DFT results

Task: estimate the r2SCAN-D4//ωB97X-D3(BJ) result for gaseous Al(nBu)Cl2 (name: butyldichloroaluminium) (remark: not checked against measurements).
Answer: adiabatic electron affinity 0.90 eV and anion vertical detachment energy 2.01 eV

Q: What does DFT (r2SCAN) give for cadmium-doped Hf₀.₅Zr₀.₅O₂, monoclinic P21/c polymorph, 3.12% cation-site substitution, 1.56% of O sites vacant as compensation (relaxed lattice parameters and positions (zero stress), one Zr₁₆Hf₁₅CdO₆₃ SQS, no configurational averaging)?
A: The mean static permittivity (at fixed strain) is 18.7, the lowest principal static permittivity (at fixed strain) is 15.6, the middle principal static permittivity (at fixed strain) is 19.7 and the highest principal static permittivity (at fixed strain) is 20.9.

Q: What does B3LYP-D4/C-PCM give for the third transition state in the aqueous cleavage of the Ge-O bond of Ge(OH)F2-OGe(OH)3 (a cluster model of GeO2) by H3PO4 (3 further explicit waters, etchant at 1 mol/L, associative path; at this point: H transfer)?
A: The Ge-O distance (bond to the leaving group) is 1.919 Å and the magnitude of the imaginary frequency is 350 cm-1.

Task: estimate the r2SCAN on HSE06 geometries result for a native Hf interstitial (Hfᵢ) in monoclinic HfO₂ (charge +3, spin 1/2, about C1 symmetry, nucleus: O with 3 Hf at 2.00 to 2.08 Å, 3.98 Å from the atom with the most spin).
Answer: quadrupole coupling eQVzz/h of ¹⁷O -1.12 MHz and net spin on the atom (in its Voronoi cell) 0.019 electrons

Task: estimate the harmonic transition-state theory on optB88-vdW//rev-vdW-DF2 result for the step in which adsorbed TiCl₄ and adsorbed AlCl₂ react to give adsorbed AlCl₃ and adsorbed TiCl₃ on Al-terminated Al₃Ti(110) (remark: the same calculation in rev-vdW-DF2 missed its lab check on barriers).
Answer: log10 of the forward rate constant in s⁻¹ (200 °C, per site at unit coverages) 8.6, log10 of the forward rate constant in s⁻¹ (300 °C, per site at unit coverages) 9.3, log10 of the forward rate constant in s⁻¹ (400 °C, per site at unit coverages) 9.7 and log10 of the backward rate constant in s⁻¹ (300 °C, per site at unit coverages) 10.4

Q: What does DFT (r2SCAN) give for an In atom (bonded to 5 O; 2.52 Å from the defect) at an O vacancy holding two H (charge +2; as one H on metal and a hydroxyl; the missing O was bonded to 2 In and 2 Zn; nearest metals Zn at 1.9 Å, In at 2.2 Å, In at 2.2 Å, Zn at 2.6 Å and Zn at 3.5 Å) in amorphous In-Ga-Zn oxide (In:Ga:Zn = 2:1:1) (remark: such values missed their lab check, which had only other elements; a learned potential made the glass)?
A: The quadrupole coupling C_Q of ¹¹⁵In is -113 MHz and the field-gradient asymmetry η is 0.28.

Q: What does rev-vdW-DF2 in Quantum ESPRESSO on VASP's geometries give for the AbA BaB configuration of single-layer WSSe atop single-layer MoSe₂ with the Se face of the Se-W-S sandwich in contact (site letters run upward, cations lowercase and anions uppercase, layers constrained to equal in-plane lattice constants) (remark: not checked against measurements; a Janus layer's step is sensitive to this code's pseudopotentials)?
A: The electrostatic potential step (vacuum above minus below) is -605.3 mV.

Task: estimate the r2SCAN-D4//PBE0-D3(BJ) result for the gas-phase reaction Ni(Me-amd)2 + H2O → Ni(OH)(Me-amd) + HMe-amd (Me-amd: N,N'-dimethylacetamidinato) (remark: not checked against measurements).
Answer: reaction enthalpy at 298 K 72.8 kJ/mol

Q: What does PBE0-D3(BJ) give for the gas-phase reaction Cr(CO)5(py) → Cr(CO)5 + pyridine (py: pyridine)?
A: The Cr-N distance to the leaving ligand in the reactant is 2.153 Å, the total Wiberg-Mayer bond order to the leaving ligand is 0.29, the relaxed force constant of the bond that breaks is 116 N/m, the Bader charge on the leaving ligand in the reactant is 0.08 e and the electronic dissociation energy to unrelaxed fragments is 148 kJ/mol.

Q: What does HSE06 on r2SCAN geometries give for an O atom (neighbours Ga at 1.82 Å (which has 3 O), In at 2.13 Å (6 O), In at 2.13 Å (5 O); 2.86 Å from the defect) at an O vacancy (charge +1; the missing O was bonded to 2 In and 1 Ga; nearest metals Ga at 1.7 Å, In at 2.0 Å, In at 2.3 Å, Ga at 3.4 Å and Ga at 3.4 Å) in a-In-Ga-O (cation ratio In:Ga = 1:2) (remark: not checked against measurements; a learned potential made the glass; this form is never the stable one in HSE06)?
A: The isotropic ¹⁷O hyperfine coupling is -53.6 MHz, the principal ¹⁷O hyperfine value (smallest in size) is -42.4 MHz, the principal ¹⁷O hyperfine value (middle in size) is -43.1 MHz and the principal ¹⁷O hyperfine value (largest in size) is -75.2 MHz.

Q: What does transition-state theory on HSE06-D3(BJ)//r2SCAN+rVV10 give for tricarbonyl(trimethylenemethane)ruthenium adsorbed on a full inhibitor layer of pivalic acid (bound by tBuCOOH + OH* → C5H9O2* + H2O; 2.8 per nm²) on a-SiO₂ with an OH site density of 4.1 sites/nm² (A = 1.45 nm² per cell) (remark: not checked against measurements; one patch of a glass that a learned potential made; the slab has a lower form; with estimated vibrations)?
A: The Arrhenius activation energy of molecular desorption (250 °C) is 0.53 eV, the log10 of the rate constant of molecular desorption in s⁻¹ (150 °C) is 11.3 and the log10 of the rate constant of molecular desorption in s⁻¹ (250 °C) is 12.5.

Task: estimate the r2SCAN ΔSCF on r2SCAN+rVV10 geometries result for a surface Rh atom (bonded to H and 9 Rh, and to Si of the adsorbate; 0.1 Å above the adsorbate-free surface's top heavy atom; one of 2 alike) beside reacted SiH2Cl2 (split into Cl2Si (on Rh) and 2 × H (on Rh)) on bare (111)-oriented rhodium surface (surface coverage 1.01 nm⁻²) (remark: its lab check passed, but had no case like this; other products may be lower).
Answer: core-level Rh 3d5/2 binding energy (from the Fermi level, calibrated to one measured line) 307.13 eV, core-level Rh 3d5/2 binding-energy shift (relative to the substrate's own line) -0.09 eV, initial-state part of the Rh 3d5/2 shift (relative to the substrate's own line) -0.41 eV and final-state (screening) part of the Rh 3d5/2 shift (relative to the substrate's own line) 0.32 eV

Task: estimate the r2SCAN+rVV10 result for the reaction H(g) + Cl* → HCl(g) (abstraction by a radical) at a surface C atom at a step's edge on otherwise H-passivated 4H-SiC(0001) surface with bilayer-high steps (C-H at a neighbouring site, 2.62 nm² periodic surface cell) (remark: not checked against measurements).
Answer: adsorption energy before reaction (negative if bound) -0.09 eV, reaction energy (from the separated reactants to the separated products) -1.45 eV, reaction energy (from the separated reactants to the adsorbed products, before desorption) -1.61 eV and desorption energy of the gaseous product 0.16 eV

Q: What does RPBE on rescaled r2SCAN geometries give for decohesion at a (111) layer of antimony atoms substituting for copper in Cu (Fm3̄m) (Sb areal density 4.52 nm⁻², i.e. 1 per 4 in-plane primitive cells, uncharged cell, interlayer spacing 2.06 Å at the cut) (remark: not checked against measurements)?
A: The change in the rigid work of separation per Sb atom (from the pure crystal's) is -1.22 eV, the peak traction (in rigid separation, estimated at r2SCAN's peak opening) is 12.0 GPa and the relative change in the peak traction (from the pure crystal's, estimated at r2SCAN's peak opening) is -30.7 %.

Task: estimate the LAK + Boltzmann transport with a constant mean free path result for Y₃WB₇ (Cmcm) (after r2SCAN structural relaxation, unit cell with a < c < b) (remark: not checked against measurements).
Answer: transverse orbital magnetoresistance Δρ/ρ (averaged over three axes, with field times mean free path at 100 T nm) 7.2 %, transverse orbital magnetoresistance Δρ/ρ (averaged over three axes, with field times mean free path at 1000 T nm) 190 %, longitudinal orbital magnetoresistance Δρ/ρ (averaged over three axes, with field times mean free path at 100 T nm) 3.5 % and longitudinal orbital magnetoresistance Δρ/ρ (averaged over three axes, with field times mean free path at 1000 T nm) 39 %

Q: What does PBE0-D3(BJ)//ωB97X-D3(BJ) give for the gas-phase ion-pair formation e⁻ + (SiMeCl2)2 → CH3SiCl2SiCl2⁻ + CH3⁺ + e⁻ (parent molecule: 1,1,2,2-tetrachloro-1,2-dimethyldisilane) (remark: not checked against measurements)?
A: The thermochemical threshold energy at 0 K is 10.95 eV.

Q: What does LAK ΔSCF on r2SCAN geometries give for an O atom (bonded to 2 W at 2.08 to 2.29 Å and 2 Hf at 2.08 to 2.32 Å; 1.7 Å into the monoclinic HfO2(010) from the electrode's outer plane) in a stack of monoclinic HfO2(010) between W(110) electrodes (remark: atoms' shifts narrowly missed their lab check; one small model of the interface; the oxide's binding energies are probably too high)?
A: The core-level O 1s binding energy (from the Fermi level, calibrated to one measured line) is 530.48 eV.

Task: estimate the r2SCAN+rVV10 result for P42/nmc-phase HfO₂ whose cation sites are 12.5% La and whose O sites are 3.12% vacant, the vacancies compensating the dopant (film constrained in plane to the (001) net of the polar phase, biaxially strained by -2%, own lowest-energy orientation, alloy modeled by one Hf₂₈La₄O₆₂ SQS) (remark: this method missed its lab check; the tetragonal cell is distorted, and is tetragonal only on average).
Answer: mean static permittivity (at fixed strain) 29.2, static permittivity normal to the film (at fixed strain, with its fourfold axis along the film's normal) 22.5, lowest principal static permittivity (at fixed strain) 21.5, middle principal static permittivity (at fixed strain) 25.8 and highest principal static permittivity (at fixed strain) 40.2

Q: What does DFT (r2SCAN) give for an O vacancy with added 2 H near the interface of amorphous Al2O3 on amorphous InGa3Zn2O8 (0.8 Å into the amorphous InGa3Zn2O8 from interface 2) (remark: one site in one model; a lower structure may be missing; the passivant doesn't stay bonded at the defect; not checked against measurements)?
A: The binding energy (positive if bound) relative to 2 free H atoms (Fermi level at the VBM of amorphous InGa3Zn2O8) is 9.18 eV, the binding energy (positive if bound) relative to 2 free H atoms (Fermi level at mid-gap of amorphous InGa3Zn2O8) is 7.47 eV and the binding energy (positive if bound) relative to 2 free H atoms (Fermi level at the CBM of amorphous InGa3Zn2O8) is 5.76 eV.

Q: What does ωB97X-D3(BJ) give for gaseous NbMe4⁻ (triplet, anion of: tetramethylniobium)?
A: The Hirshfeld charge on the Nb atom is 0.53 e, the Hirshfeld charge on each methyl ligand is -0.38 e, the Hirshfeld spin population on the Nb atom is 1.68 and the Hirshfeld spin population on each methyl ligand is 0.08.

Task: estimate the scalar-relativistic Hartree-Fock result for the isolated neutral Ge–Pt diatomic system (zero of energy at infinitely separated atoms, lowest electronic state obtained) (remark: not checked against measurements; lacks spin-orbit coupling, which matters here).
Answer: interaction energy (1.6 Å apart) 9.654 eV, interaction energy (1.8 Å apart) 1.941 eV and interaction energy (2 Å apart) -0.670 eV

Task: estimate the PBEsol ΔSCF on r2SCAN+rVV10 geometries result for an F atom (in CHF2; bonded to C; one of 2 alike) of reacted CF2 (turned into CHF2 (with H from the slab, on Si)) on Si(110), with one H on each top Si atom (coverage 0.80 per nm²) (remark: not checked against measurements; other products may be lower).
Answer: core-level F 1s binding-energy shift (relative to F bonded to C in gaseous CF2) -4.36 eV

Q: What does hybrid DFT (HSE06) give for missing O atom near the interface of amorphous HfO₂ with amorphous InGa₃Zn₂O₈ (d = 5.0 Å from interface 2 into a-InGa₃Zn₂O₈, first shell 2 Ga / 1 In) (remark: one site in one model; shallow levels aren't counted; a nearby site is lower; a lower state of another sort isn't counted; includes a wider rearrangement of the stack; a lower structure may be missing)?
A: The stable charge across the gap of amorphous InGa3Zn2O8 is 2 e.

Task: estimate the DFT (r2SCAN) result for an O atom (bonded to 1 In, 1 Ga and 1 Zn; 3.46 Å from the defect) at an O vacancy holding two H (charge 0; as two H on metals; the missing O was bonded to 1 In, 1 Ga and 1 Zn; nearest metals Ga at 2.2 Å, Zn at 2.2 Å, In at 2.3 Å, Zn at 3.3 Å and Zn at 3.5 Å) in amorphous indium gallium zinc oxide with an atomic ratio of In:Ga:Zn = 1:3:6 (remark: not checked against measurements; a learned potential made the glass; with the core hole its sign may differ).
Answer: initial-state O 1s binding-energy shift (relative to its element's mean in the defect-free film) -0.28 eV and initial-state O 1s binding-energy shift (relative to the same atom without the defect) -0.03 eV

Q: What does HISS give for H_i defect in amorphous In-Ga-Zn oxide, cation ratio In:Ga:Zn = 2:3:1 (N = 174 atoms, sample 3) (remark: a learned potential made the glass; the activation energy is too high, to judge by measurements; the highest saddle's energy is only estimated)?
A: The long-range migration barrier from the deepest site (charge +1) is 1.35 eV.

Q: What does r2SCAN-D4/SMD//B3LYP-D4 give for the aqueous oxidation of the Ge-Si bond of GeH2(SiH3)-SiH3 (a cluster model of SiGe) by ClO⁻ (3 further explicit waters, etchant at 1 mol/L, one-step oxidation) (remark: this method missed its lab check; ωB97M-V's barriers for Ge and SiGe are far above those from measured etch rates)?
A: The Gibbs energy barrier at 25 °C (largest rise from the reactants or any minimum reached first) is 31.3 kJ/mol and the log10 of the Eyring rate per bond in s⁻¹ (25 °C, 1 mol/L of etchant) is 7.3.

Task: estimate the transition-state theory on rev-vdW-DF2//r2SCAN+rVV10 result for the reaction Mg (adatom) + Ga (top layer) → Mg (top layer) + Ga (adatom) (an adatom's exchange into the top layer) on clean GaSb(110) (1.58 nm² cell) (remark: not checked against measurements).
Answer: log10 of the rate constant of crossing the barrier in s⁻¹ (400 °C) 8.0, log10 of the rate constant of crossing the barrier in s⁻¹ (550 °C) 8.9 and log10 of the rate constant of crossing the barrier in s⁻¹ (700 °C) 9.5

Task: estimate the hybrid DFT (HSE06) result for polar Pca2₁ HfO₂ containing Ni on 3.12% of cation sites together with compensating O-site vacancies on 1.56% of O sites (fully relaxed (zero stress), one Hf₃₁NiO₆₃ SQS realization, single ferroelectric domain, Voigt axes 1 ∥ long lattice vector and 3 ∥ P counted from fluorite) (remark: not checked against measurements).
Answer: elastic constant C11 358 GPa, elastic constant C22 404 GPa, elastic constant C33 405 GPa, elastic constant C23 130 GPa, elastic constant C13 104 GPa and elastic constant C12 135 GPa

Task: estimate the hybrid DFT (HSE06) result for Sn on S's site in wurtzite CdS (P63mc) (remark: a charge may not be stable).
Answer: transition level above valence band (+2/+1) 1.22 eV, transition level below conduction band (+2/+1) 1.01 eV, transition level above valence band (+1/0) 1.42 eV and transition level below conduction band (+1/0) 0.80 eV

Q: What does DFT (r2SCAN) give for an O atom (bonded to 1 In and 2 Ga; to 2 In and 1 Ga without the defect; 3.74 Å from the defect) at interstitial H (charge +1; as a hydroxyl; nearest metals Ga at 2.2 Å, Zn at 2.3 Å, Zn at 2.4 Å, In at 3.1 Å and Ga at 3.1 Å) in low-density a-InGaZnO₄ model with ρ = 4.75 g·cm⁻³ (remark: not checked against measurements; a learned potential made the glass; includes a lasting rearrangement of the glass; without the cell's charged background, about 0.2 eV higher per unit of positive charge; with the core hole its sign may differ)?
A: The initial-state O 1s binding-energy shift (relative to its element's mean in the defect-free film) is 0.22 eV and the initial-state O 1s binding-energy shift (relative to the same atom without the defect) is 0.95 eV.

Task: estimate the HSE06 (partly with r2SCAN force constants) + T-matrix and Boltzmann transport result for Y on the Si site (Y_Si) in β-Si₃N₄ (P6₃/m) (1×10²⁰ cm⁻³ of defects in the -1 charge state, neglecting phonon-carrier scattering) (remark: the same calculation in r2SCAN missed its lab check on dopants that give free carriers; the defect's scattering is probably a little low; this method makes the pure crystal's conductivity far too high).
Answer: mean phonon-defect scattering rate from the force-constant change alone (2 THz) 3.8 ns⁻¹, mean phonon-defect scattering rate from the force-constant change alone (3 THz) 55 ns⁻¹, mean phonon-defect scattering rate from the force-constant change alone (4 THz) 210 ns⁻¹, mean phonon-defect scattering rate from the force-constant change alone (6 THz) 260 ns⁻¹, mean phonon-defect scattering rate from the force-constant change alone (8 THz) 190 ns⁻¹ and mean phonon-defect scattering rate from the force-constant change alone (12 THz) 140 ns⁻¹

Q: What does hybrid DFT (HSE06) give for a vacancy of Al next to interstitial H in α-Al2O3 (R-3c) (in its lowest form at each charge) (remark: the spin is unsure; the supercell may bias an open shell's anisotropy; not checked against measurements)?
A: The lowest principal value of the elastic dipole (positive if it expands the crystal) (charge 0) is 1.7 eV, the middle principal value of the elastic dipole (positive if it expands the crystal) (charge 0) is 5.7 eV and the highest principal value of the elastic dipole (positive if it expands the crystal) (charge 0) is 9.7 eV.